heavily lead-doped β-Ga₂O₃ (C2/m) with dopants occupying 4.17% of the gallium sites (1.6×10²¹ atoms/cm³), periodic array of neutral dopants, site beside 6 O, at the undoped r2SCAN lattice, a competing form, moved to the site beside 4 O, site symmetry m by DFT-r2SCAN (remark: not checked against measurements) -> energy relative to the preferred form with site symmetry m 0.26 eV, mean radius R1 of the first coordination shell of Pb 2.109 angstrom, min. NN distance of Pb 2.093 angstrom, d_max(Pb–NN) 2.134 angstrom, magnitude of the Pb off-centring from the lattice site 0.03 angstrom, total spin moment per impurity 0.93 μ_B
2H-stacked MoS₂ (P63/mmc) in which chlorine substitutes for 1% of the sulfur atoms (impurity density 3.7×10²⁰ cm⁻³), bulk layered crystal, periodic array of neutral dopants, at the undoped r2SCAN+rVV10 lattice, a competing form, site symmetry 3m by r²SCAN+rVV10 (remark: not checked against measurements) -> energy relative to the preferred form with site symmetry m 0.06 eV, mean radius R1 of the first coordination shell of Cl 2.521 angstrom, magnitude of the Cl off-centring from the lattice site 0.13 angstrom, total spin moment per impurity 0.94 μ_B